DFT results

With r2SCAN+rVV10, we obtain for a cubic BaO (100)/hexagonal WSe2 (0001) junction a work of separation of 0.412 J/m^2, a smallest cross-interface atomic separation of 3.55 angstrom and an interface dipole potential of -0.723 eV.
Calculations on Fm-3m ErAs(100) on R-3m Ti8C5(01-12) with r2SCAN+rVV10 yield a work of separation of 1.81 J/m^2, a smallest cross-interface atomic separation of 2.50 angstrom and a contact potential difference of 0.410 eV.
With r2SCAN+rVV10, we obtain for a fcc Ni (100)/α-B6O (01-12) junction (remark: this method failed a lab check: work of separation) a work of separation of 3.54 J/m^2.
With r2SCAN+rVV10, we obtain for an orthorhombic Sr2In2O5 (100)/tetragonal LaCuOSe (100) junction a work of separation of 1.24 J/m^2, a smallest cross-interface atomic separation of 2.03 angstrom and an interface dipole potential of 0.533 eV.
Calculations on a face-centered cubic Al (100)/tetragonal ZrSiS (001) junction with r2SCAN+rVV10 yield a work of separation of 0.661 J/m^2, a smallest cross-interface atomic separation of 2.34 angstrom and a contact potential difference of -0.571 eV.
With r2SCAN+rVV10, we obtain for a SnSe (100) (Pnma)/trigonal SiO2 (10-10) junction a work of separation of 0.774 J/m^2, a smallest cross-interface atomic separation of 2.05 angstrom and an interface dipole potential of -0.956 eV.
Calculations on P6/mmm YSi2(10-10) on Fddd Ag2SO4(111), fit 2 with r2SCAN+rVV10 (remark: this method failed a lab check: work of separation) yield a work of separation of 1.35 J/m^2.
Calculations on P63mc CdSe(11-20) on Fm-3m Mg2Sn(110), fit 3 with r2SCAN+rVV10 yield a work of separation of 0.720 J/m^2, a smallest cross-interface atomic separation of 2.54 angstrom and an interface dipole potential of 0.420 eV.